DFT results

## rhombohedral MgSc2MoO6 (R3, #146), neutral Sc self-interstitial, calculated in a cell of 40 atoms
TM results
net spin moment of the cell: 9.001 μB
largest spin moment on one atom: 2.085 μB

## NaGeCl3 (R3c), neutral Cl vacancy, 30-atom cell
mBEEF results
net spin moment of the cell: 1 μB
largest spin moment on one atom: 0.369 μB

## trigonal TiMnTe4 (P-3m1, #164), substitutional Nb impurity at the Ti site, 1 out of 4
rVV10 results
remark: doubtful
net spin moment of the cell: 10.9 μB

## rhombohedral CdCN2 (R-3m, #166), substitutional Mn impurity at the Cd site, 25% Mn-doped
PBEsol results
net spin moment of the cell: 5 μB
largest spin moment on one atom: 4.269 μB